Calculated properties

| Compound | Symmetry | Case | Theory | Remark | Result |
|---|---|---|---|---|---|
| clean CoSi₂(111) with the surface stacking sequence Si/Co/Si | - | Zn atom (in CH3Zn; bonded to C, and to Co of the surface) of reacted ZnMe2 (split into CH3Zn (on Co) and CH3 (on Si)), coverage 0.91 × 10¹⁴ cm⁻² | RPBE ΔSCF on r²SCAN+rVV10 geometries | its lab check passed, but had no case like this; its calibration, in a metal, may not carry over; other products may be lower | EB(Zn 2p3/2) (EF = 0, calibrated to one experimental line) 1021.24 eV |
| the Zr adatom on Si/Zr-terminated C49 ZrSi2(001) | - | ideal cut | RPBE | not checked against measurements; its lowest form is Zr on Si's site plus Si adatom; uses lower magnetic states in which it wasn't relaxed; this ideal face wouldn't be stable in equilibrium | effective formation energy for the stoichiometric composition of the bulk at 300 °C, relative to that bulk 1.92 eV |
| Si₃₆F₈O₆₈ model of FSG (SiOF) containing 7 atom % F | - | one triplet O2 molecule, energetically preferred site in one glass model, centered 3.15 Å from the nearest atom of the unperturbed network, closest approach O–O at 3.05 Å, guest at rest | r²SCAN+rVV10 | the glass is a bond-switching model; the search can miss sites where the gas takes an electron or reacts | highest harmonic frequency from the guest-only partial Hessian 1630 1/cm; rigid-host harmonic frequency ω of guest mode 2 (in descending order of frequency) 100 1/cm; harmonic vibrational frequency of the guest's 3rd highest mode with the glass atoms frozen 70 1/cm; harmonic wavenumber ν̃ of the 4th highest guest mode in a rigid glass matrix 60 1/cm; harmonic wavenumber ν̃ of the 5th highest guest mode in a rigid glass matrix 50 1/cm; harmonic wavenumber ν̃ of the 6th highest guest mode in a rigid glass matrix 40 1/cm |
| MeCHO adsorbed on Ru(0001), with a full layer of H in fcc hollows | - | molecular adsorption, coverage 0.99 nm⁻² | vdW-DF2 | not checked against measurements; at best metastable, as a reacted form is lower in r2SCAN+rVV10 | E_ads (negative for stable adsorption) -0.25 eV |
| dried amorphous SiO₂ surface with strained, exposed Si and a free OH density of 1.4 nm⁻² | - | intact adsorbed EtCOOH, coverage 0.69 × 10¹⁴ cm⁻² | r²SCAN on r²SCAN+rVV10 geometries | one small patch, and a learned potential made the glass; the surface is metastable, as it has a lower form; at best metastable, as a reacted form is lower | vacuum-level shift upon adsorption (vs. the adsorbate-free surface) -0.86 eV |
| tetragonal (P42/nmc) Hf0.5Zr0.5O2 with Gd on 12.5% of the cation sites and Ta on 12.5% of the cation sites | - | stress-free, one quasi-random Hf12Zr12Gd4Ta4O64 cell | r²SCAN+rVV10 | the tetragonal cell is distorted, and is tetragonal only on average | mass density 8.576 g/cm^3; effective polar phonon frequency 223 1/cm |
| VSi2 | P6222 | Co on Si's site | RPBE + defect scattering theory | not checked against measurements; only the initial slope, as a whole at.% may add far less; it's magnetic in only some functionals | isotropic average of the dilute-limit defect resistivity per at.% 65.3 μΩ cm per at.% |
| bond cleavage in gaseous MoCl₂⁻ yielding MoCl⁻ and a neutral Cl atom | - | - | ωB97M-V//ωB97X-D3(BJ) | not checked against measurements; a ground state's spin is unsure | D(0 K) 5.17 eV |
| the reaction SiHF3* → SiF3* + H* on Si-terminated IrSi(011) (axes b < a < c) | - | - | harmonic transition-state theory on RPBE//rev-vdW-DF2 | - | log10 of the reverse rate constant in s⁻¹ at 300 °C, per site at unit coverages 2.1; log10 of the reaction probability per gas-surface collision at 300 °C -7.1 |
| MoOCl* dissociation to MoCl* + O* at the (110) surface of molybdenum | - | - | optB88-vdW//rev-vdW-DF2 | the same calculation in rev-vdW-DF2 missed its lab check | activation barrier relative to the adsorbed reactant 0.48 eV |
| monoclinic HfO2 | P21/c | F on O's site, threefold O site, charge +1, no free-carrier scattering, 1e20 defects/cm³, averaged over directions | r²SCAN + T-matrix and Boltzmann transport | this method missed its lab check on dopants that give free carriers; the defect's scattering is probably a little low; the host's anharmonic force constants fit less well than usual | 300 K lattice thermal conductivity with phonon MFPs boundary-limited to 20 nm 5.20 W/m-K; 300 K lattice thermal conductivity with phonon MFPs boundary-limited to 100 nm 8.10 W/m-K; 300 K lattice thermal conductivity with phonon MFPs boundary-limited to 1000 nm 11.2 W/m-K |
| low-density a-InGaZnO₄ model with ρ = 4.75 g·cm⁻³ | - | O atom (bonded to 2 In, 1 Ga and 1 Zn; 2.69 Å from the defect) at an O vacancy holding two H (charge +2; as one H on metal and a hydroxyl; the missing O was bonded to 2 In, 1 Ga and 1 Zn; nearest metals Ga at 1.9 Å, In at 2.2 Å, In at 2.6 Å, Zn at 2.6 Å and Zn at 3.5 Å) | r²SCAN | not checked against measurements; a learned potential made the glass; without the cell's charged background, about 0.2 eV higher per unit of positive charge; with the core hole its sign may differ | O 1s binding energy shift in the initial-state approximation, relative to the O mean in the pristine film 0.64 eV; initial-state ΔBE(O 1s) vs. the same atom without the defect 0.15 eV |
| isolated platinum adatom on an unsupported 2H-MoS₂ monolayer | - | - | HSE06 | such sites, shapes and spins missed their lab check | height of the Pt atom above the outermost atomic plane (q = 0) 1.23 Å; Bader charge of Pt for the defect in charge state 0 0.05 e; net spin magnetic moment (q = -1) 1 μ_B; nearest-neighbour Pt–S distance in charge state -1 2.29 Å; height of the Pt atom above the outermost atomic plane (q = -1) 1.30 Å; Bader charge of Pt for the defect in charge state -1 -0.11 e |
| TiN | Fm-3m | in compression along [110], other stresses relaxed | r²SCAN | - | ε_trans (⊥ load, ⊥ [001]) at ε_axial = −12% 5.1 %; ε_trans (⊥ load, ⊥ [001]) at ε_axial = −14% 6.3 %; ε_trans (⊥ load, ⊥ [001]) at ε_axial = −16% 7.8 %; ε_trans (⊥ load, ⊥ [001]) at ε_axial = −18% 9.8 % |
| dissociative attachment process e + WCl₄(OH) → Cl⁻ + WCl₃(OH) in the gas phase | - | - | PBE0-D3(BJ)//ωB97X-D3(BJ) | not checked against measurements | thermodynamic threshold (T = 0 K) -0.31 eV |
| TiAl | P4/mmm | P trapped at a vacancy of Ti, P next to 7 Ti and 5 Al, one Al atom moved from its own site to a site of Ti, including the vacancy's formation, P taken from PH3 with release of H2, removed Ti referred to the pure element | PBEsol on rescaled r²SCAN geometries | not checked against measurements; run without spin, though r2SCAN would give the crystal moments | solution energy E_sol excluding zero-point energy -0.72 eV; energy of dissolution (r2SCAN ZPVE included) -0.92 eV |